Crystal  Symmetry  Method  Result
Mg2Sc6CO  Fm-3m  DFT-r2SCAN  free-carrier plasma frequency 1.22 eV; rms Fermi velocity ⟨v_F²⟩^(1/2) 1.13 ×10⁵ m/s; ρλ 45.2 ×10⁻¹⁶ Ω m²
In4Ag3Ba2Ge  P-4m2  DFT-r2SCAN  free-carrier plasma frequency 4.09 eV; rms Fermi velocity ⟨v_F²⟩^(1/2) 5.60 ×10⁵ m/s; ρλ 17.4 ×10⁻¹⁶ Ω m²; minimum plasma frequency 2.61 eV; plasma frequency along the direction where it is highest 4.65 eV; resistivity–mean free path product along the best axis 13.7 ×10⁻¹⁶ Ω m²
SnRu2Mg2  P4/mbm  DFT-r2SCAN  free-carrier plasma frequency 3.02 eV; rms Fermi velocity ⟨v_F²⟩^(1/2) 3.61 ×10⁵ m/s; ρλ 23.1 ×10⁻¹⁶ Ω m²; minimum plasma frequency 2.47 eV; plasma frequency along the direction where it is highest 3.90 eV; resistivity–mean free path product along the best axis 17.2 ×10⁻¹⁶ Ω m²
YFeAl  Amm2  DFT-r2SCAN  free-carrier plasma frequency 1.45 eV; rms Fermi velocity ⟨v_F²⟩^(1/2) 1.61 ×10⁵ m/s; ρλ 40.4 ×10⁻¹⁶ Ω m²; minimum plasma frequency 1.27 eV; plasma frequency along the direction where it is highest 1.59 eV; resistivity–mean free path product along the best axis 33.5 ×10⁻¹⁶ Ω m²
Al2IrSr2  R-3m  DFT-r2SCAN  free-carrier plasma frequency 3.78 eV; rms Fermi velocity ⟨v_F²⟩^(1/2) 5.11 ×10⁵ m/s; ρλ 20.3 ×10⁻¹⁶ Ω m²; minimum plasma frequency 2.22 eV; plasma frequency along the direction where it is highest 4.36 eV; resistivity–mean free path product along the best axis 16.3 ×10⁻¹⁶ Ω m²
SrPd4Bi2  P42/mnm  DFT-r2SCAN  free-carrier plasma frequency 3.31 eV; rms Fermi velocity ⟨v_F²⟩^(1/2) 4.79 ×10⁵ m/s; ρλ 23.1 ×10⁻¹⁶ Ω m²; minimum plasma frequency 2.67 eV; plasma frequency along the direction where it is highest 4.31 eV; resistivity–mean free path product along the best axis 14.8 ×10⁻¹⁶ Ω m²
Ga4Pd2NiY  R-3m  DFT-r2SCAN  free-carrier plasma frequency 5.22 eV; rms Fermi velocity ⟨v_F²⟩^(1/2) 6.56 ×10⁵ m/s; ρλ 12.6 ×10⁻¹⁶ Ω m²; minimum plasma frequency 3.28 eV; plasma frequency along the direction where it is highest 5.95 eV; resistivity–mean free path product along the best axis 9.93 ×10⁻¹⁶ Ω m²
In5Zn3Ba2  P-4m2  DFT-r2SCAN  free-carrier plasma frequency 4.50 eV; rms Fermi velocity ⟨v_F²⟩^(1/2) 7.24 ×10⁵ m/s; ρλ 18.9 ×10⁻¹⁶ Ω m²; minimum plasma frequency 3.70 eV; plasma frequency along the direction where it is highest 4.85 eV; resistivity–mean free path product along the best axis 15.8 ×10⁻¹⁶ Ω m²
Pu2InF8  Cm  r2SCAN+U  free-carrier plasma frequency 0.17 eV; rms Fermi velocity ⟨v_F²⟩^(1/2) 0.16 ×10⁵ m/s; ρλ 266 ×10⁻¹⁶ Ω m²; minimum plasma frequency 0.13 eV; plasma frequency along the direction where it is highest 0.22 eV; resistivity–mean free path product along the best axis 187 ×10⁻¹⁶ Ω m²
IrLaC2  Cc  DFT-r2SCAN  free-carrier plasma frequency 1.20 eV; rms Fermi velocity ⟨v_F²⟩^(1/2) 2.32 ×10⁵ m/s; ρλ 83.2 ×10⁻¹⁶ Ω m²; minimum plasma frequency 0.65 eV; plasma frequency along the direction where it is highest 1.44 eV; resistivity–mean free path product along the best axis 58.9 ×10⁻¹⁶ Ω m²
Ir9Nb2Ti  P4/mmm  DFT-r2SCAN  free-carrier plasma frequency 5.25 eV; rms Fermi velocity ⟨v_F²⟩^(1/2) 5.90 ×10⁵ m/s; ρλ 11.7 ×10⁻¹⁶ Ω m²; minimum plasma frequency 4.95 eV; plasma frequency along the direction where it is highest 5.39 eV; resistivity–mean free path product along the best axis 11.0 ×10⁻¹⁶ Ω m²
Ti3C2  Fddd  DFT-r2SCAN  free-carrier plasma frequency 2.54 eV; rms Fermi velocity ⟨v_F²⟩^(1/2) 3.04 ×10⁵ m/s; ρλ 23.9 ×10⁻¹⁶ Ω m²; minimum plasma frequency 2.14 eV; plasma frequency along the direction where it is highest 3.09 eV; resistivity–mean free path product along the best axis 16.7 ×10⁻¹⁶ Ω m²
Sr4InGe  C2/c  DFT-r2SCAN  free-carrier plasma frequency 2.07 eV; rms Fermi velocity ⟨v_F²⟩^(1/2) 4.19 ×10⁵ m/s; ρλ 67.2 ×10⁻¹⁶ Ω m²; minimum plasma frequency 0.86 eV; plasma frequency along the direction where it is highest 3.37 eV; resistivity–mean free path product along the best axis 32.3 ×10⁻¹⁶ Ω m²
Hf2IrPd  Fm-3m  DFT-r2SCAN  free-carrier plasma frequency 5.41 eV; rms Fermi velocity ⟨v_F²⟩^(1/2) 5.12 ×10⁵ m/s; ρλ 8.84 ×10⁻¹⁶ Ω m²
OsTiGe  Ima2  DFT-r2SCAN  free-carrier plasma frequency 1.57 eV; rms Fermi velocity ⟨v_F²⟩^(1/2) 2.28 ×10⁵ m/s; ρλ 50.7 ×10⁻¹⁶ Ω m²; minimum plasma frequency 1.19 eV; plasma frequency along the direction where it is highest 2.05 eV; resistivity–mean free path product along the best axis 31.1 ×10⁻¹⁶ Ω m²
CuPt3La2  Fmmm  DFT-r2SCAN  free-carrier plasma frequency 3.16 eV; rms Fermi velocity ⟨v_F²⟩^(1/2) 3.70 ×10⁵ m/s; ρλ 20.5 ×10⁻¹⁶ Ω m²; minimum plasma frequency 3.07 eV; plasma frequency along the direction where it is highest 3.31 eV; resistivity–mean free path product along the best axis 17.5 ×10⁻¹⁶ Ω m²
SnPd14V  P4/mmm  DFT-r2SCAN  free-carrier plasma frequency 3.81 eV; rms Fermi velocity ⟨v_F²⟩^(1/2) 2.78 ×10⁵ m/s; ρλ 11.0 ×10⁻¹⁶ Ω m²; minimum plasma frequency 3.22 eV; plasma frequency along the direction where it is highest 4.07 eV; resistivity–mean free path product along the best axis 9.88 ×10⁻¹⁶ Ω m²
Al8Fe4Dy  I4/mmm  DFT-r2SCAN  free-carrier plasma frequency 3.94 eV; rms Fermi velocity ⟨v_F²⟩^(1/2) 4.31 ×10⁵ m/s; ρλ 15.5 ×10⁻¹⁶ Ω m²; minimum plasma frequency 3.03 eV; plasma frequency along the direction where it is highest 4.33 eV; resistivity–mean free path product along the best axis 12.9 ×10⁻¹⁶ Ω m²
Zn2Ni3Sb  P-3m1  DFT-r2SCAN  free-carrier plasma frequency 6.03 eV; rms Fermi velocity ⟨v_F²⟩^(1/2) 6.43 ×10⁵ m/s; ρλ 8.94 ×10⁻¹⁶ Ω m²; minimum plasma frequency 5.79 eV; plasma frequency along the direction where it is highest 6.14 eV; resistivity–mean free path product along the best axis 8.57 ×10⁻¹⁶ Ω m²
PaHg2F6  P-31m  DFT-r2SCAN  free-carrier plasma frequency 2.86 eV; rms Fermi velocity ⟨v_F²⟩^(1/2) 8.87 ×10⁵ m/s; ρλ 53.1 ×10⁻¹⁶ Ω m²; minimum plasma frequency 0.21 eV; plasma frequency along the direction where it is highest 3.50 eV; resistivity–mean free path product along the best axis 35.4 ×10⁻¹⁶ Ω m²
Cu5Pd3  Cmmm  DFT-r2SCAN  free-carrier plasma frequency 6.34 eV; rms Fermi velocity ⟨v_F²⟩^(1/2) 7.72 ×10⁵ m/s; ρλ 10.1 ×10⁻¹⁶ Ω m²; minimum plasma frequency 6.22 eV; plasma frequency along the direction where it is highest 6.43 eV; resistivity–mean free path product along the best axis 9.99 ×10⁻¹⁶ Ω m²
Al4IrSr  Cmcm  DFT-r2SCAN  free-carrier plasma frequency 4.42 eV; rms Fermi velocity ⟨v_F²⟩^(1/2) 6.16 ×10⁵ m/s; ρλ 16.5 ×10⁻¹⁶ Ω m²; minimum plasma frequency 3.35 eV; plasma frequency along the direction where it is highest 5.64 eV; resistivity–mean free path product along the best axis 10.0 ×10⁻¹⁶ Ω m²
Zn4SrBa  Immm  DFT-r2SCAN  free-carrier plasma frequency 4.34 eV; rms Fermi velocity ⟨v_F²⟩^(1/2) 5.21 ×10⁵ m/s; ρλ 15.6 ×10⁻¹⁶ Ω m²; minimum plasma frequency 3.40 eV; plasma frequency along the direction where it is highest 5.11 eV; resistivity–mean free path product along the best axis 12.1 ×10⁻¹⁶ Ω m²
IrRuZrHf  F-43m  DFT-r2SCAN  free-carrier plasma frequency 5.49 eV; rms Fermi velocity ⟨v_F²⟩^(1/2) 6.09 ×10⁵ m/s; ρλ 10.5 ×10⁻¹⁶ Ω m²; spin polarization of the current 41 %
Rh3RuSc4  I4/mmm  DFT-r2SCAN  free-carrier plasma frequency 4.77 eV; rms Fermi velocity ⟨v_F²⟩^(1/2) 6.98 ×10⁵ m/s; ρλ 16.3 ×10⁻¹⁶ Ω m²; minimum plasma frequency 4.66 eV; plasma frequency along the direction where it is highest 4.83 eV; resistivity–mean free path product along the best axis 15.8 ×10⁻¹⁶ Ω m²
In2Au2Ca  Pnma  DFT-r2SCAN  free-carrier plasma frequency 3.87 eV; rms Fermi velocity ⟨v_F²⟩^(1/2) 6.13 ×10⁵ m/s; ρλ 21.5 ×10⁻¹⁶ Ω m²; minimum plasma frequency 3.36 eV; plasma frequency along the direction where it is highest 4.71 eV; resistivity–mean free path product along the best axis 14.8 ×10⁻¹⁶ Ω m²
Sr2Ag15Zn2  R-3m  DFT-r2SCAN  free-carrier plasma frequency 5.01 eV; rms Fermi velocity ⟨v_F²⟩^(1/2) 7.49 ×10⁵ m/s; ρλ 15.8 ×10⁻¹⁶ Ω m²; minimum plasma frequency 4.57 eV; plasma frequency along the direction where it is highest 5.79 eV; resistivity–mean free path product along the best axis 12.7 ×10⁻¹⁶ Ω m²
BaAu2  P6/mmm  DFT-r2SCAN  free-carrier plasma frequency 4.17 eV; rms Fermi velocity ⟨v_F²⟩^(1/2) 8.50 ×10⁵ m/s; ρλ 24.8 ×10⁻¹⁶ Ω m²; minimum plasma frequency 3.17 eV; plasma frequency along the direction where it is highest 4.59 eV; resistivity–mean free path product along the best axis 21.1 ×10⁻¹⁶ Ω m²
ZrLa6O12  R-3  DFT-r2SCAN  free-carrier plasma frequency 0.58 eV; rms Fermi velocity ⟨v_F²⟩^(1/2) 0.83 ×10⁵ m/s; ρλ 132 ×10⁻¹⁶ Ω m²; minimum plasma frequency 0.55 eV; plasma frequency along the direction where it is highest 0.63 eV; resistivity–mean free path product along the best axis 115 ×10⁻¹⁶ Ω m²
Nb6TaGe  R-3m  DFT-r2SCAN  free-carrier plasma frequency 3.95 eV; rms Fermi velocity ⟨v_F²⟩^(1/2) 3.78 ×10⁵ m/s; ρλ 12.5 ×10⁻¹⁶ Ω m²; minimum plasma frequency 3.83 eV; plasma frequency along the direction where it is highest 4.20 eV; resistivity–mean free path product along the best axis 12.2 ×10⁻¹⁶ Ω m²
NiHf2Ge  P21/m  DFT-r2SCAN  free-carrier plasma frequency 3.64 eV; rms Fermi velocity ⟨v_F²⟩^(1/2) 3.81 ×10⁵ m/s; ρλ 14.8 ×10⁻¹⁶ Ω m²; minimum plasma frequency 2.91 eV; plasma frequency along the direction where it is highest 4.15 eV; resistivity–mean free path product along the best axis 11.6 ×10⁻¹⁶ Ω m²
RuZr3B7  Cmcm  DFT-r2SCAN  free-carrier plasma frequency 3.45 eV; rms Fermi velocity ⟨v_F²⟩^(1/2) 3.85 ×10⁵ m/s; ρλ 17.1 ×10⁻¹⁶ Ω m²; minimum plasma frequency 3.17 eV; plasma frequency along the direction where it is highest 3.63 eV; resistivity–mean free path product along the best axis 15.4 ×10⁻¹⁶ Ω m²